Calculated properties

Formula	Symmetry	Case	Method	Minimum W–O interatomic distance in charge state 0 [Å]	Displacement of W from the lattice site in charge state 0 [Å]	Minimum W–O interatomic distance in charge state -1 [Å]	Displacement of W from the lattice site in charge state -1 [Å]
rhombohedral LaAlO3	R-3c	W on Al's site	HSE06	2.04	0.00	2.08	0.00